Calculated properties

We ran SevenNet-0+D3(BJ) (machine-learned potential) on ordered AlAs0.5P0.5 (P-4m2, no. 115) and found that its E_form is -0.51 eV per atom.